Simulation summary

Crystal; Space group; Case; Theory; Remark; Result
PdAuIn2(110) surface; Fm-3m; 4.7 Å thick film; r2SCAN; doubtful; electronic DOS in a window of about ±0.2 eV centered on the Fermi energy 0.344 states/eV per atom
TlCdBr3(010) surface; Pnma; 8.2 Å thick film; HISS; doubtful: a label or description may not fit the structure that was computed; EA 2.53 eV
chromium antimony triselenide (CrSbSe3); Pnma; Zn dopant on a Cr site (Zn_Cr), 1 out of 8; PBEsol; -; "net μ_spin per cell 20 μ_B; maximum local spin moment 2.819 μ_B"
CaAgSb; Pnma; (010) surface, 4.6 Å film; r2SCAN; -; EA 3.27 eV
ScIn4N5; -; (100)-oriented slab, thickness ≈ 7 Å, indexed as {310} in the underlying cubic cell, Ga substituted for the outermost In; PBEsol; -; electron work function 5.05 eV
InAl3P2As2; Amm2; neutral As vacancy (next to 4 Al), 32-atom cell; LDA; doubtful: the moment doesn't fit the electron count, so bands are partly filled on this k-mesh; "net μ_spin per cell 0.555 μ_B; maximum local spin moment 0.136 μ_B"
Rh4Pd(001) surface; Immm; 6.7 Å thick film; HSE06; -; electron work function 4.52 eV
BaMnP2Se8; P-3; -; SevenNet-l3i5 (machine-learned potential); -; "C44 6.30 GPa; ν (Hill average) 0.115; longitudinal wave speed cL in a polycrystal 1.954 km s⁻¹; S-wave velocity of the polycrystalline material 1.289 km s⁻¹; Debye temperature (elastic) 140.7 K"
Ge3Si3C2; Pmm2; neutral Si vacancy (site 2 of 3), 32-atom cell, from the pure elements; rSCAN; doubtful: it includes the strain energy of another functional's geometry; energy of formation 0.58 eV
CaIrFeGe2; I-4m2; Ba substituting for Ca, 1 in 5; PBEsol; doubtful; substitution energy 0.79 eV
Fe3Ge(110) surface; Fm-3m; 6.0 Å thick film; PBEsol; -; electron work function 4.78 eV
TiCo2NiSi2; Pmn21; (100) surface, 7.2 Å film; HSE06; -; electronic DOS in a window of about ±0.2 eV centered on the Fermi energy 0.281 states/eV per atom
Ca2Zn3GaGe4; C222; Si dopant on a Ge site (Si_Ge) (site 1 of 3), 1 out of 12; HSE06; -; electronic DOS in a window of about ±0.4 eV centered on the Fermi energy 0.177 states/eV per atom
Mo2Al; P-3m1; neutral Al vacancy defect (Vac_Al), 27-atom host supercell, Al-rich regime; r2SCAN+SOC; -; energy of formation 2.91 eV
Au13Cu2; P-1; (110) surface, 7.9 Å film; r2SCAN+SOC; doubtful: it includes the strain energy of another functional's geometry; surface energy 1.15 J/m²
LaNiIn; P31m; Zn substituting for In, 1 in 9; PBEsol; -; electronic DOS in a window of about ±0.4 eV centered on the Fermi energy 0.717 states/eV per atom
CrIr2Rh; I-4m2; -; LDA; -; "electronic DOS in a window of about ±0.2 eV centered on the Fermi energy 0.978 states/eV per atom; average Fermi velocity 4.200 10⁵ m/s; degree of spin polarisation around EF 21.14 %; maximum local spin moment 1.229 μ_B"
TiRu3O8; P2/m; neutral O vacancy (site 1 of 4), 48-atom cell, from the pure elements; MACE-MPA-0 (machine-learned potential); -; energy of formation 3.00 eV
PtPd3Ni4; C2/m; Au substituting for Pd (next to 8 Ni and 4 Pd), 1 in 12; r2SCAN; doubtful: the cells may differ in a second way, such as a distortion that only some of them made, so their differences needn't come from the stated change; "unit-cell edge length a 5.427 Å; b 5.405 Å; length of lattice vector c 7.651 Å; per-atom volume change ΔV/V0 0.889 %"
Hf3Sc3Mn2Ru4; I4/mmm; -; PBEsol; -; atomic volume 16.0 Å³/atom
ZrCrB(001) surface; P4/nmm; 20.1 Å thick film; r2SCAN; -; surface energy 1.75 J/m²
TiW7; P-4m2; -; HSE06; -; electronic DOS in a window of about ±0.4 eV centered on the Fermi energy 0.531 states/eV per atom
WFeIr6; P4/mmm; Ag substituting for Ir (site 2 of 2), 1 in 24; HSE06; -; "electronic DOS in a window of about ±0.4 eV centered on the Fermi energy 0.378 states/eV per atom; net μ_spin per cell 0.000 μ_B; maximum local spin moment 3.744 μ_B"
Ba4Bi2S; C2/m; neutral S interstitial, 28-atom cell; GW (G0W0 from r2SCAN); -; "computed widest gap in the density of states around EF 0.877 eV; computed energy gap between occupied and unoccupied states 0.877 eV"